Computed values

Task: estimate the DFT-PBE result for S in P3121.
Answer: calculated energy gap 1.96 eV
In the lab, S (native sulfur, Fddd) shows a band gap of 2.6 eV (approximate).